compound & symmetry & theory & energy separation to the next valence band of the same spin [eV] \\
\hline
tetragonal Fr$_3$Mn$_2$Cl$_7$ & I4/mmm & r2SCAN+U+rVV10 & 0.00 \\